Simulation summary

Within HSE06 + spin-orbit coupling, n-type carriers in Mg5SrSb4 in P-3m1, no. 164 is found to have a maximum power factor divided by relaxation time at 300 K of 16 ×10¹⁰ W/(m K² s), a maximum power factor divided by relaxation time at 600 K of 33 ×10¹⁰ W/(m K² s) and a maximum power factor divided by relaxation time at 900 K of 48 ×10¹⁰ W/(m K² s).